Formula	Symmetry	System	Method	Calculated minimum direct energy gap [eV]	lab value
monoclinic La4AgAuCu2Se8	P2	under uniaxial strain of -3% in the [010] direction	DFT (PBEsol)	0.899	-
Ag2S	Cmcm	+2.4% biaxial strain in the (100) plane, other dimensions held	DFT (PBE)	1.054	unstrained Ag2S (monoclinic, P21/c): band gap = 1.0 eV
ordered MoS1.5Se0.5	-	atomically thin sheet, strained +2% along both in-plane axes	PBEsol+SOC	1.326	-
trigonal MgCd2ZnS4	P3m1	biaxially strained by +1.5% in the (0001) plane, cell otherwise fixed	HSE06@PBE	2.570	-